DFT results

| formula | system | functional | remark | result |
|---|---|---|---|---|
| amorphous WO3 with 4.1 OH per nm² (a model of tungsten's native oxide), carrying the product of O-H* + Ru(acac)3 → O-Ru(acac)2* + Hacac | reaction Ru(acac)2* + H2 → RuH(acac)* + Hacac, 1.46 nm² cell, gas at 10 Pa | transition-state theory on r2SCAN+rVV10 | not checked against measurements; an approximate top, which may be no true saddle; an unconfirmed saddle; one patch of a glass that a learned potential made; the precursor's own reaction is doubtful; with estimated vibrations | Arrhenius Ea of the reaction from the adsorbed state at 250 °C 1.44 eV; lg(A/s⁻¹) for the forward reaction of the adsorbed reactant, T = 250 °C 11.5; log10 of the first-order rate constant for reaction of the adsorbed species, in s⁻¹, at 250 °C -2.4; log10 of the rate constant of the reverse reaction in s⁻¹ at 250 °C 8.0; lg of the reactive collision probability at the surface at 250 °C -15.6 |
| adsorbate-free (010) face of NiSi (Miller indices referred to the Pnma cell with b shortest) | reaction [C4H9S]* + Hf(NMe2)4 → NMe2* + [C4H9S]Hf(NMe2)3 (Hf(NMe2)4 = tetrakis(dimethylamido)hafnium) at a full inhibitor layer of butanethiol (bound by BuSH → C4H9S* + H*; 4.4 per nm²), less one molecule per cell,, 1.13 nm² cell, gas at 10 Pa | transition-state theory on optB88-vdW//r2SCAN+rVV10 | not checked against measurements; crowded by its periodic images; from a constrained structure, not a true saddle; the reference layer relaxed to a lower form; the slab has a lower form; with estimated vibrations | Arrhenius Ea of the reaction from the adsorbed state at 250 °C 2.22 eV; log10 of the first-order rate constant for reaction of the adsorbed species, in s⁻¹, at 250 °C -13.1 |
| a-MoO3 surface (4.1 OH nm⁻²) representing the native oxide of molybdenum | reaction O-H* + Ru(tmm)(CO)3 → O-Ru(CO)3(tmm·H)* (Ru(tmm)(CO)3 = tricarbonyl(trimethylenemethane)ruthenium) at a full inhibitor layer of ethanol (bound by EtOH + OH* → C2H5O* + H2O; 3.4 per nm²), less one molecule per cell,, 1.46 nm² cell, gas at 10 Pa | transition-state theory on HSE06-D3(BJ)//r2SCAN+rVV10 | not checked against measurements; a higher saddle may lie on the way; a structure isn't fully relaxed; from a constrained structure, not a true saddle; one patch of a glass that a learned potential made; with estimated vibrations | Arrhenius Ea of the reaction from the adsorbed state at 250 °C 0.98 eV; log10 of the first-order rate constant for reaction of the adsorbed species, in s⁻¹, at 250 °C 3.7; log10 of the rate constant of the reverse reaction in s⁻¹ at 250 °C 1.5; log10 of the one-way (forward) rate per site in s⁻¹ at 250 °C, with no reverse reaction -3.2 |
| wurtzite CoO(0001) with 5.7 bridging OH per nm² (a model of native cobalt oxide) | reaction C4H12NOSi* + H2 → C4H13NOSi + H* at a full inhibitor layer of bis(dimethylamino)dimethylsilane (bound by SiMe2(NMe2)2 + H* → SiC4H12N* + C2H7N; 2.8 per nm²), 1.40 nm² cell, gas at 10 Pa | transition-state theory on r2SCAN+rVV10 | this method missed its lab check on layers' densities and losses | Arrhenius Ea of the reaction from the adsorbed state at 250 °C 0.73 eV; lg(A/s⁻¹) for the forward reaction of the adsorbed reactant, T = 250 °C 9.4; log10 of the first-order rate constant for reaction of the adsorbed species, in s⁻¹, at 250 °C 2.4; log10 of the rate constant of the reverse reaction in s⁻¹ at 250 °C 12.9; Ea for desorption of the gaseous product (Arrhenius, 250 °C) 0.97 eV; log10 of the pre-exponential factor for product desorption in s⁻¹ at 250 °C 20.0 |
| amorphous Si3N4 with 4.3 NH2 and 4.3 NH per nm² | reaction [C5H7O2]* + Mo(C6H6)2 → [C5H7O2]Mo(C6H6)* + C6H6 at a full inhibitor layer of acetylacetone (enol) (bound by Hacac + NH2* → C5H7O2* + NH3; 3.4 per nm²), less one molecule per cell,, 1.16 nm² cell, gas at 10 Pa | transition-state theory on optB88-vdW//r2SCAN+rVV10 | not checked against measurements; from a constrained structure, not a true saddle; its edge-sharing tetrahedra may be unusually reactive; one patch of a glass that a learned potential made; the slab has a lower form; with estimated vibrations | Arrhenius Ea of the reaction from the adsorbed state at 250 °C 1.19 eV; log10 of the first-order rate constant for reaction of the adsorbed species, in s⁻¹, at 250 °C 0.7 |
| bare Ge(100), with buckled dimers (p(2×2)) | reaction Si3H8 → SiH(SiH3)2* + H*, 1.28 nm² cell, gas at 10 Pa | transition-state theory on rev-vdW-DF2//r2SCAN+rVV10 | this method missed its lab check on sticking probabilities; a lower path may exist | Arrhenius Ea of the reaction from the adsorbed state at 250 °C 0.47 eV; log10 of the first-order rate constant for reaction of the adsorbed species, in s⁻¹, at 250 °C 8.7; log10 of the rate constant of the reverse reaction in s⁻¹ at 250 °C -2.4; lg of the reactive collision probability at the surface at 250 °C -4.5 |
| bare W(110) | reaction [C6H5FN]* + MoCl5 → Cl* + [C6H5FN]MoCl4* at a full inhibitor layer of FC6H4NH2 (bound by FC6H4NH2 → C6H5NF* + ½ H2; 2.7 per nm²), 1.48 nm² cell, gas at 10 Pa | transition-state theory on optB88-vdW//r2SCAN+rVV10 | not checked against measurements; each molecule is taken to wait as the bound ion; from a constrained structure, not a true saddle; the adsorbed precursor is ionized, so this holds only at about one per cell; with estimated vibrations | Arrhenius Ea of the reaction from the adsorbed state at 400 °C 1.07 eV; log10 of the first-order rate constant for reaction of the adsorbed species, in s⁻¹, at 400 °C 3.3; log10 of the one-way (forward) rate per site in s⁻¹ at 400 °C, with no reverse reaction 1.9 |
| 4H-SiC(0001), with one OH on each top Si atom | reaction Mo(PhEt)2 → Mo(PhEt)* + PhEt (Mo(PhEt)2 = bis(ethylbenzene)molybdenum), 0.98 nm² cell, gas at 10 Pa | transition-state theory on optB88-vdW//r2SCAN+rVV10 | r2SCAN+rVV10 missed its lab check on sticking probabilities; a lower path may exist; an electron probably moves on adsorption; crowded by its periodic images; on the hexagonally stacked one of this polytype's two terraces; the path was followed in a higher electronic state; the saddle covers only part of the step; the saddle may be that of another motion | Arrhenius Ea of the reaction from the adsorbed state at 250 °C 2.23 eV; log10 of the first-order rate constant for reaction of the adsorbed species, in s⁻¹, at 250 °C -8.1 |
| amorphous Al2O3 with 7.2 OH per 100 Å² of surface | reaction O-H* + MoO2Cl2 → O-MoO2Cl* + HCl at a full inhibitor layer of butylsilane (bound by SiH3(nBu) + H* → SiC4H11* + H2; 2.7 per nm²), less one molecule per cell,, 1.11 nm² cell, gas at 10 Pa | transition-state theory on r2SCAN+rVV10 | not checked against measurements; a higher saddle may lie on the way; an unconfirmed saddle; one patch of a glass that a learned potential made; the slab has a lower form; with estimated vibrations | Arrhenius Ea of the reaction from the adsorbed state at 400 °C 0.43 eV; lg(A/s⁻¹) for the forward reaction of the adsorbed reactant, T = 400 °C 13.2; log10 of the first-order rate constant for reaction of the adsorbed species, in s⁻¹, at 400 °C 10.0; log10 of the rate constant of the reverse reaction in s⁻¹ at 400 °C 11.2; lg of the reactive collision probability at the surface at 400 °C -2.3 |
| hydroxylated monoclinic HfO2(-111) surface with 2.3 terminal and 2.3 bridging OH groups per nm² | reaction [C6H6N]* + HfCl4 → Cl* + [C6H6N]HfCl3 at a full inhibitor layer of aniline (bound by aniline + OH* → C6H6N* + H2O; 4.6 per nm²), less one molecule per cell,, 1.31 nm² cell, gas at 10 Pa | transition-state theory on r2SCAN+rVV10 | not checked against measurements; from a constrained structure, not a true saddle; the top may be a constrained point on the way into the layer; with estimated vibrations | Arrhenius Ea of the reaction from the adsorbed state at 250 °C 0.47 eV; lg(A/s⁻¹) for the forward reaction of the adsorbed reactant, T = 250 °C 13.1; log10 of the first-order rate constant for reaction of the adsorbed species, in s⁻¹, at 250 °C 8.6; log10 of the rate constant of the reverse reaction in s⁻¹ at 250 °C 7.9; lg of the reactive collision probability at the surface at 250 °C -4.2 |
| amorphous SiO2 with 4.1 OH per nm² | reaction [C8H18O3P]* + Ru(tmm)(CO)3 → [C8H18O3P]Ru(tmm)(CO)2* + CO (Ru(tmm)(CO)3 = tricarbonyl(trimethylenemethane)ruthenium) at a full inhibitor layer of octylphosphonic acid (bound by OctPO3H2 + OH* → PC8H18O3* + H2O; 4.1 per nm²), less one molecule per cell,, 1.45 nm² cell, gas at 10 Pa | transition-state theory on HSE06-D3(BJ)//r2SCAN+rVV10 | not checked against measurements; an unconfirmed saddle; one patch of a glass that a learned potential made; the reference layer relaxed to a lower form; the slab has a lower form; with estimated vibrations | Arrhenius Ea of the reaction from the adsorbed state at 250 °C 2.22 eV; log10 of the first-order rate constant for reaction of the adsorbed species, in s⁻¹, at 250 °C -9.5; log10 of the rate constant of the reverse reaction in s⁻¹ at 250 °C 10.5; lg of the reactive collision probability at the surface at 250 °C -22.9 |
| bare Ru(0001) slab | reaction NiCp2 → Ni(C5H5)* + C5H5* (NiCp2 = bis(cyclopentadienyl)nickel) at a full inhibitor layer of aniline (bound by aniline → C6H6N* + ½ H2; 1.9 per nm²), less one molecule per cell,, 1.57 nm² cell, gas at 10 Pa | transition-state theory on rev-vdW-DF2//r2SCAN+rVV10 | not checked against measurements; a higher saddle may lie on the way; from a constrained structure, not a true saddle; with estimated vibrations | Arrhenius Ea of the reaction from the adsorbed state at 250 °C 0.26 eV; log10 of the first-order rate constant for reaction of the adsorbed species, in s⁻¹, at 250 °C 11.2; log10 of the rate constant of the reverse reaction in s⁻¹ at 250 °C 3.5; lg of the reactive collision probability at the surface at 250 °C 0.0 |
| bare W-terminated (0001) WC | reaction HfCl4 → HfCl3* + Cl* at a full inhibitor layer of (dimethylamino)trimethylsilane (bound by SiMe3(NMe2) → SiC4H12N* + CH3*; 1.1 per nm²), 0.88 nm² cell, gas at 10 Pa | transition-state theory on r2SCAN+rVV10 | not checked against measurements; with estimated vibrations | Arrhenius Ea of the reaction from the adsorbed state at 250 °C 0.15 eV; lg(A/s⁻¹) for the forward reaction of the adsorbed reactant, T = 250 °C 13.1; log10 of the first-order rate constant for reaction of the adsorbed species, in s⁻¹, at 250 °C 11.7; log10 of the rate constant of the reverse reaction in s⁻¹ at 250 °C 12.1; log10 of the one-way (forward) rate per site in s⁻¹ at 250 °C, with no reverse reaction 4.1 |
| bare Cu(111) slab | reaction RuO4 → RuO3* + O* at a full inhibitor layer of 1-octanethiol (bound by OctSH → C8H17S* + ½ H2; 6.1 per nm²), less one molecule per cell,, 1.48 nm² cell, gas at 10 Pa | transition-state theory on rev-vdW-DF2//r2SCAN+rVV10 | not checked against measurements; an unconfirmed saddle; its electronic state is in doubt; with estimated vibrations | Arrhenius Ea of the reaction from the adsorbed state at 250 °C 0.76 eV; log10 of the first-order rate constant for reaction of the adsorbed species, in s⁻¹, at 250 °C 5.9; log10 of the rate constant of the reverse reaction in s⁻¹ at 250 °C 11.8; log10 of the one-way (forward) rate per site in s⁻¹ at 250 °C, with no reverse reaction 4.2 |
| hydroxylated wurtzite ZnO(0001), with 5.6 bridging OH per nm² | reaction O-H* + Ru(EtCp)2 → O-Ru(EtCp)* + EtCpH (Ru(EtCp)2 = bis(ethylcyclopentadienyl)ruthenium) at a full inhibitor layer of (dimethylamino)trimethylsilane (bound by SiMe3(NMe2) + H* → SiC3H9* + C2H7N; 2.8 per nm²), 1.44 nm² cell, gas at 10 Pa | transition-state theory on r2SCAN+rVV10 | not checked against measurements; from a constrained structure, not a true saddle; the polar slab has an unscreened field; with estimated vibrations | Arrhenius Ea of the reaction from the adsorbed state at 250 °C 4.73 eV; lg(A/s⁻¹) for the forward reaction of the adsorbed reactant, T = 250 °C 12.9; log10 of the first-order rate constant for reaction of the adsorbed species, in s⁻¹, at 250 °C -32.6; lg of the reactive collision probability at the surface at 250 °C -47.0 |
| bare Co(0001) | reaction C2H5O* + H2O → EtOH + OH* at a full inhibitor layer of ethanol (bound by EtOH → C2H5O* + ½ H2; 5.4 per nm²), 1.47 nm² cell, gas at 10 Pa | transition-state theory on r2SCAN+rVV10 | this method missed its lab check on layers' densities and losses; includes a rearrangement of the surface; the top comes before the co-reactant splits | Arrhenius Ea of the reaction from the adsorbed state at 250 °C 0.19 eV; lg(A/s⁻¹) for the forward reaction of the adsorbed reactant, T = 250 °C 12.8; log10 of the first-order rate constant for reaction of the adsorbed species, in s⁻¹, at 250 °C 11.0 |
| bare Pt(111) | reaction C5H4N* + H2 → pyridine + H* at a full inhibitor layer of pyridine (bound by pyridine → C5H4N* + ½ H2; 4.2 per nm²), 1.67 nm² cell, gas at 10 Pa | transition-state theory on rev-vdW-DF2//r2SCAN+rVV10 | r2SCAN+rVV10 missed its lab check on layers' densities and losses | Arrhenius Ea of the reaction from the adsorbed state at 250 °C 0.43 eV; log10 of the first-order rate constant for reaction of the adsorbed species, in s⁻¹, at 250 °C 6.8; log10 of the rate constant of the reverse reaction in s⁻¹ at 250 °C 7.1; Ea for desorption of the gaseous product (Arrhenius, 250 °C) 0.82 eV; log10 of the rate coefficient for desorption of the gaseous product in s⁻¹ at 250 °C 9.3; lg of the reactive collision probability at the surface at 250 °C -6.3 |
| Si0.5Ge0.5(100)-(2×1):H (1 H per dimer atom) | reaction Ge-H* + SiH3Cl → Ge-Cl* + SiH4, 1.22 nm² cell, gas at 10 Pa | transition-state theory on r2SCAN+rVV10 | this method missed its lab check on sticking probabilities; one random arrangement of the alloy | Arrhenius Ea of the reaction from the adsorbed state at 250 °C 1.57 eV; lg(A/s⁻¹) for the forward reaction of the adsorbed reactant, T = 250 °C 12.4; log10 of the first-order rate constant for reaction of the adsorbed species, in s⁻¹, at 250 °C -2.7; log10 of the rate constant of the reverse reaction in s⁻¹ at 250 °C -1.6; lg of the reactive collision probability at the surface at 250 °C -16.4 |
| disordered RuO2 layer on Ru(0001), with 3.8 OH per nm² (a model of ruthenium's native oxide) | reaction Ru(tmm)(CO)3 → Ru(tmm)(CO)2* + CO (Ru(tmm)(CO)3 = tricarbonyl(trimethylenemethane)ruthenium) at a full inhibitor layer of pyridine (bound by pyridine → pyridine*; 1.9 per nm²), 1.57 nm² cell, gas at 10 Pa | transition-state theory on rev-vdW-DF2//r2SCAN+rVV10 | not checked against measurements; from a constrained structure, not a true saddle; its electronic state is in doubt; one patch of a glass that a learned potential made; the reference layer relaxed to a lower form; the true top may be higher; with estimated vibrations | Arrhenius Ea of the reaction from the adsorbed state at 250 °C 1.66 eV; log10 of the first-order rate constant for reaction of the adsorbed species, in s⁻¹, at 250 °C -3.2; lg of the reactive collision probability at the surface at 250 °C -13.1 |
| pristine (100) surface of TiN | reaction [C5H7O2]* + Ru(cymene)(chd) → [C5H7O2]Ru(cymene)* + chd (Ru(cymene)(chd) = (1,3-cyclohexadiene)(p-cymene)ruthenium) at a full inhibitor layer of acetylacetone (enol) (bound by Hacac → C5H7O2* + ½ H2; 3.4 per nm²), less one molecule per cell,, 1.78 nm² cell, gas at 10 Pa | transition-state theory on r2SCAN+rVV10 | not checked against measurements; a higher saddle may lie on the way; from a constrained structure, not a true saddle; its electronic state is in doubt; with estimated vibrations | Arrhenius Ea of the reaction from the adsorbed state at 250 °C 2.78 eV; lg(A/s⁻¹) for the forward reaction of the adsorbed reactant, T = 250 °C 12.6; log10 of the first-order rate constant for reaction of the adsorbed species, in s⁻¹, at 250 °C -14.2 |
| distorted bare cubic TaN(100) surface | reaction MoO2(acac)2 → C10H13MoO6* + H* (by C-H scission, on the surface's metal atoms; MoO2(acac)2 = bis(acetylacetonato)dioxomolybdenum), 1.54 nm² cell, gas at 10 Pa | transition-state theory on r2SCAN+rVV10 | this method missed its lab check on sticking probabilities; a structure isn't fully relaxed; crowded by its periodic images; its electronic state is in doubt; other bonds change too; the adsorbed molecule has a nearly broken bond; the ideal slab's distortion is peculiar to this cell | Arrhenius Ea of the reaction from the adsorbed state at 250 °C 0.43 eV; lg(A/s⁻¹) for the forward reaction of the adsorbed reactant, T = 250 °C 11.9; log10 of the first-order rate constant for reaction of the adsorbed species, in s⁻¹, at 250 °C 7.8 |
| hexagonal La2O3(0001) surface with a hydroxyl density of 10.0 OH/nm² | reaction MoF6 → MoF5* + F*, 1.20 nm² cell, gas at 10 Pa | transition-state theory on rev-vdW-DF2//r2SCAN+rVV10 | this method missed its lab check on sticking probabilities; includes a surface proton's move; other bonds change too; the slab has a lower form; the surface has many forms, and lower ones may exist | Arrhenius Ea of the reaction from the adsorbed state at 250 °C 0.79 eV; log10 of the first-order rate constant for reaction of the adsorbed species, in s⁻¹, at 250 °C 6.9; log10 of the one-way (forward) rate per site in s⁻¹ at 250 °C, with no reverse reaction 4.2 |
| hydroxylated rutile SnO2(110), with 4.7 terminal OH and 4.7 bridging OH per nm² | reaction Ru(tmm)(CO)3 → Ru(tmm)(CO)2* + CO (Ru(tmm)(CO)3 = tricarbonyl(trimethylenemethane)ruthenium) at a full inhibitor layer of (dimethylamino)trimethylsilane (bound by SiMe3(NMe2) + H* → SiC3H9* + C2H7N; 2.3 per nm²), less one molecule per cell,, 1.29 nm² cell, gas at 10 Pa | transition-state theory on r2SCAN+rVV10 | not checked against measurements; an unconfirmed saddle; sensitive to the slab's thickness; with estimated vibrations | Arrhenius Ea of the reaction from the adsorbed state at 250 °C 1.75 eV; lg(A/s⁻¹) for the forward reaction of the adsorbed reactant, T = 250 °C 13.9; log10 of the first-order rate constant for reaction of the adsorbed species, in s⁻¹, at 250 °C -2.9; log10 of the rate constant of the reverse reaction in s⁻¹ at 250 °C 10.3; lg of the reactive collision probability at the surface at 250 °C -14.7 |
| amorphous Si2N2O with 1.7 NH2, 3.4 OH and 3.4 NH per nm² | reaction O-H* + Ru(EtCp)2 → O-Ru(EtCp)* + EtCpH (Ru(EtCp)2 = bis(ethylcyclopentadienyl)ruthenium) at a full inhibitor layer of (dimethylamino)trimethylsilane (bound by SiMe3(NMe2) + H* → SiC3H9* + C2H7N; 2.5 per nm²), less one molecule per cell,, 1.18 nm² cell, gas at 10 Pa | transition-state theory on HSE06-D3(BJ)//r2SCAN+rVV10 | not checked against measurements; its edge-sharing tetrahedra may be unusually reactive; one patch of a glass that a learned potential made; the slab has a lower form; with estimated vibrations | Arrhenius Ea of the reaction from the adsorbed state at 250 °C 2.89 eV; log10 of the first-order rate constant for reaction of the adsorbed species, in s⁻¹, at 250 °C -15.0; log10 of the rate constant of the reverse reaction in s⁻¹ at 250 °C 8.5; lg of the reactive collision probability at the surface at 250 °C -26.6 |